Compound & Case & Functional & Remark & Initial-state Zn 1s binding-energy shift (relative to its element's mean in the defect-free film) [eV] & Initial-state Zn 1s binding-energy shift (relative to the same atom without the defect) [eV] \\
\hline
a-InGaZnO$_{4}$ & Zn atom (bonded to 5 O; 3.64 Å from the defect) at interstitial H (charge -1; as a hydroxyl; nearest metals Zn at 2.4 Å, Zn at 2.5 Å, Ga at 2.5 Å, Ga at 2.5 Å and In at 2.8 Å) & DFT (r2SCAN) & not checked against measurements; a learned potential made the glass; metals trap two of the electrons, and in HSE06 such forms are almost never as stable as charge +1; without the cell's charged background, about 0.2 eV higher per unit of positive charge; with the core hole its sign may differ & 0.02 & 0.17 \\